crystal & symmetry & case & functional & remark & isotropic ²⁷Al HFCC [MHz] & ²⁷Al dipolar hyperfine coupling b (A_∥ = a_iso + 2b) [MHz] \\
\hline
wurtzite AlN & P63mc & B on Al's site next to interstitial N, charge 0, spin 1/2, about Cs symmetry, nucleus: Al with 4 N at 1.86 to 1.88 Å, 2.93 Å from the atom with the most spin & r²SCAN on HSE06 geometries & the isotropic part lacks core polarization & -11.5 & 0.44 \\
theta-Al2O3 & - & F_O–F_O complex, charge +1, spin 1/2, on the O site with 3 Al at a mean 1.83 Å and the O site with 3 Al at a mean 1.79 Å, about C1 symmetry, nucleus: Al with 3 O at 1.75 to 1.80 Å and 1 F at 1.98 Å, 2.71 Å from the atom with the most spin & r²SCAN on HSE06 geometries & this charge is never the stable one; the isotropic part lacks core polarization & 360 & 22.0 \\